Simulation summary

amorphous Al2O3 with 7.2 F per nm², reaction Al(NMe2)2* + F* + HNMe2(g) → Al(NMe2)3* + HF(g) at a top Al atom (originally bonded to 2 O and 2 F), 1.11 nm² cell
functional: ωB97M-V//r2SCAN+rVV10
remark: not checked against measurements; a state may be metastable; one patch of a glass that a learned potential made; the surface is metastable, as it has a lower form
energy of reaction for ligand uptake: 0.90 eV

α-AlF3(01-12) with one added AlF3 unit, reaction Al(HCOO)* + F* + HCOOH(g) → Al(HCOO)2* + HF(g) at the added Al atom (originally bonded to 5 F), 1.92 nm² cell
functional: RPBE//r2SCAN+rVV10
remark: not checked against measurements; a state may be metastable
energy of reaction for ligand uptake: -0.41 eV

amorphous HfO2 with 6.7 F per nm², reaction Hf* + F* + HI(g) → HfI* + HF(g) at a top Hf atom (originally bonded to 5 F and 1 O), 1.19 nm² cell
functional: rev-vdW-DF2//r2SCAN+rVV10
remark: not checked against measurements; one patch of a glass that a learned potential made; the surface is metastable, as it has a lower form
energy of reaction for ligand uptake: 0.33 eV